Simulation summary

Formula; Case; Theory; Remark; Log10 of the rate constant of the reaction from the adsorbed state in s⁻¹ (250 °C)
bare ruthenium(0001); "reaction [C5H14NSi]* + Hf(OiPr)4 → OiPr* + [C5H14NSi]Hf(OiPr)3* (Hf(OiPr)4 = tetraisopropoxohafnium) at a full inhibitor layer of (dimethylamino)trimethylsilane (bound by SiMe3(NMe2) → SiC5H14N* + ½ H2; 1.9 per nm²), A = 1.57 nm², P = 10 Pa"; transition-state theory on rev-vdW-DF2//r²SCAN+rVV10; "not checked against measurements; an unconfirmed saddle; with estimated vibrations"; -4.2
model SiOCH: methylated a-SiO2, 2.8 Si-CH3 nm⁻², 1.4 OH nm⁻²; "reaction [C2H3O2]* + Ta(NMe2)5 → NMe2* + [C2H3O2]Ta(NMe2)4 (Ta(NMe2)5 = pentakis(dimethylamido)tantalum) at a full inhibitor layer of acetic acid (bound by AcOH + OH* → C2H3O2* + H2O; 0.7 per nm²), A = 1.45 nm², P = 10 Pa"; transition-state theory on optB88-vdW//r²SCAN+rVV10; "not checked against measurements; one patch of a glass that a learned potential made; the slab may have a lower form; with estimated vibrations"; -5.9
a-Al2O3 slab with 7.2 surface OH per nm²; "reaction [C2H5O]* + HfCl4 → Cl* + [C2H5O]HfCl3 at a full inhibitor layer of ethanol (bound by EtOH + OH* → C2H5O* + H2O; 5.4 per nm²), less one molecule per cell,, A = 1.11 nm², P = 10 Pa"; transition-state theory on ωB97M-V//r²SCAN+rVV10; "not checked against measurements; from a constrained structure, not a true saddle; one patch of a glass that a learned potential made; the products lie above the transition state; the slab has a lower form; with estimated vibrations"; 2.5
β-Si3N4(0001) with 6.0 OH and 6.0 NH per nm²; "reaction Ru(PhEt)(Et-chd) → RuC8H12(H)* + C8H10* (addition of the surface's N-H to its Et-chd ligand and its Ru, with what it took from the surface in brackets, in which further bonds part too; Ru(PhEt)(Et-chd) = (1-ethyl-1,4-cyclohexadiene)(ethylbenzene)ruthenium), 1.50 nm² cell, gas at 10 Pa"; transition-state theory on optB88-vdW//r²SCAN+rVV10; "r2SCAN+rVV10 missed its lab check on sticking probabilities; a higher saddle may lie on the way; a lower path may exist; a spin crossing wasn't calculated; the slab has a lower form; with estimated vibrations"; -11.7